DFT results

[MACE-MPA-0+D3(BJ) (machine-learned potential)] MoSeTe, freestanding sheet, 180°-twisted bilayer, Te-on-Se stacking: binding energy of the two layers = 0.333 J/m²
[DFT-PBE] Ti4P2IBr (P-6m2), 1 + 1 superlattice: density of states within about 0.4 eV of the Fermi level = 0.620 states/eV per atom, shear modulus (Hill average) = 53.88 GPa, Young's modulus (Hill average) = 133.0 GPa, elastic constant C11 = 140.5 GPa, elastic constant C12 = 59.93 GPa, elastic constant C13 = 45.33 GPa
[DFT (r2SCAN)] MoSe2, freestanding sheet, 180°-twisted bilayer, Se-on-Mo stacking: electron affinity = 4.0 eV
[DFT-PBE] Na2Sb2S3Se (Imm2): density = 4.134 g/cm³, mean distance to the nearest neighbour = 2.762 Å, lattice constant a = 5.617 Å, lattice constant b = 5.673 Å, lattice constant c = 11.71 Å, mean distance from Sb to its 6 nearest neighbours = 2.809 Å
[DFT (r2SCAN)] PbCl2, freestanding sheet, bilayer, parallel stacking, Cl over Pb: ionization potential = 7.6 eV
[DFT (r2SCAN)] Al3SbAs2 (P3m1): hole mass (harmonic mean over directions) = 0.250 m_e
[DFT (r2SCAN)] ordered Mo0.5W0.5B2 (P-3m1), (4,4) superlattice: calculated band gap = 0.0 eV
[rev-vdW-DF2] CdCl2, freestanding sheet, bilayer, 180° twist, Cl on top of Cl: electron affinity = 4.5 eV